## gaseous Co(MeCp)(CO)2, name: dicarbonyl(methylcyclopentadienyl)cobalt
ωB97X-D3(BJ) results
shortest central atom–ligand distance d(Co–C): 1.747 Å
longest Co–C distance from the central atom to a ligand: 2.104 Å
carbon–cobalt–carbon angle: 94 degrees
smallest C-Co-MeCp angle: 132 degrees
largest C-Co-MeCp angle: 133 degrees